Computed values

With DFT (r2SCAN), we obtain for HoAu in #63 an interband imaginary permittivity ε″ at 3 eV of 4.2 and an interband imaginary permittivity ε″ at 5 eV of 6.4. With r²SCAN+rVV10, we obtain for BaSrAuAl in #160 an interband imaginary permittivity ε″ at 0.5 eV of 53, an interband imaginary permittivity ε″ at 0.75 eV of 41, an interband imaginary permittivity ε″ at 1 eV of 34, an interband imaginary permittivity ε″ at 1.25 eV of 23, an interband imaginary permittivity ε″ at 1.5 eV of 15 and an interband imaginary permittivity ε″ at 2 eV of 8.8. With DFT (r2SCAN), we obtain for Y3Pt4Al7 in C2/m an interband imaginary permittivity ε″ at 0.5 eV of 84, an interband imaginary permittivity ε″ at 0.75 eV of 55, an interband imaginary permittivity ε″ at 1 eV of 42, an interband imaginary permittivity ε″ at 1.25 eV of 34, an interband imaginary permittivity ε″ at 1.5 eV of 27 and an interband imaginary permittivity ε″ at 2 eV of 18. Calculations on Ir2ZnB in #63 with DFT (r2SCAN) yield an interband imaginary permittivity ε″ at 3 eV of 13 and an interband imaginary permittivity ε″ at 5 eV of 8.9. Calculations on CaRhGa3 in #107 with DFT (r2SCAN) yield an interband imaginary permittivity ε″ at 3 eV of 7.2 and an interband imaginary permittivity ε″ at 5 eV of 6.3. With DFT (r2SCAN), we obtain for Sc2MgRh4Zn in #166 an interband imaginary permittivity ε″ at 3 eV of 9.4 and an interband imaginary permittivity ε″ at 5 eV of 12. With DFT (r2SCAN), we obtain for La2Cu4AuGe3 in #115 an interband imaginary permittivity ε″ at 3 eV of 11 and an interband imaginary permittivity ε″ at 5 eV of 8.2. Calculations on La2PdZn4Si3 in #115 with DFT (r2SCAN) yield an interband imaginary permittivity ε″ at 0.5 eV of 31, an interband imaginary permittivity ε″ at 0.75 eV of 26, an interband imaginary permittivity ε″ at 1 eV of 30, an interband imaginary permittivity ε″ at 1.25 eV of 24, an interband imaginary permittivity ε″ at 1.5 eV of 25 and an interband imaginary permittivity ε″ at 2 eV of 23. Calculations on SrMg2IrGa in #123 with DFT (r2SCAN) yield an interband imaginary permittivity ε″ at 0.5 eV of 1.6, an interband imaginary permittivity ε″ at 0.75 eV of 4.7, an interband imaginary permittivity ε″ at 1 eV of 7.4, an interband imaginary permittivity ε″ at 1.25 eV of 6.5, an interband imaginary permittivity ε″ at 1.5 eV of 9.5 and an interband imaginary permittivity ε″ at 2 eV of 9.5. Calculations on ordered Ba0.5Ca2.5Mg2 in #123 with DFT (r2SCAN) yield an interband imaginary permittivity ε″ at 3 eV of 4.9 and an interband imaginary permittivity ε″ at 5 eV of 2.4. With DFT (r2SCAN), we obtain for ZrTa2Pd9 in #139 an interband imaginary permittivity ε″ at 0.5 eV of 9.8, an interband imaginary permittivity ε″ at 0.75 eV of 7.1, an interband imaginary permittivity ε″ at 1 eV of 12, an interband imaginary permittivity ε″ at 1.25 eV of 19, an interband imaginary permittivity ε″ at 1.5 eV of 20 and an interband imaginary permittivity ε″ at 2 eV of 24. With DFT (r2SCAN), we obtain for Y2RhIr4Ge3 in #115 an interband imaginary permittivity ε″ at 0.5 eV of 62, an interband imaginary permittivity ε″ at 0.75 eV of 34, an interband imaginary permittivity ε″ at 1 eV of 27, an interband imaginary permittivity ε″ at 1.25 eV of 29, an interband imaginary permittivity ε″ at 1.5 eV of 27 and an interband imaginary permittivity ε″ at 2 eV of 19. Calculations on Fe2IrPt in P4/mmm with DFT (r2SCAN) yield an interband imaginary permittivity ε″ at 3 eV of 22 and an interband imaginary permittivity ε″ at 5 eV of 7.2. With DFT (r2SCAN), we obtain for Ti2FeRu in #225 an interband imaginary permittivity ε″ at 0.5 eV of 18, an interband imaginary permittivity ε″ at 0.75 eV of 13, an interband imaginary permittivity ε″ at 1 eV of 16, an interband imaginary permittivity ε″ at 1.25 eV of 18, an interband imaginary permittivity ε″ at 1.5 eV of 23 and an interband imaginary permittivity ε″ at 2 eV of 40. Calculations on Sc3Cu4Sn2 in #189 with DFT (r2SCAN) yield an interband imaginary permittivity ε″ at 3 eV of 11 and an interband imaginary permittivity ε″ at 5 eV of 9.8. Calculations on Y6BiAs2P3 in #12 with DFT (r2SCAN) yield an interband imaginary permittivity ε″ at 0.5 eV of 4.9, an interband imaginary permittivity ε″ at 0.75 eV of 2.7, an interband imaginary permittivity ε″ at 1 eV of 7.2, an interband imaginary permittivity ε″ at 1.25 eV of 11, an interband imaginary permittivity ε″ at 1.5 eV of 12 and an interband imaginary permittivity ε″ at 2 eV of 9.7.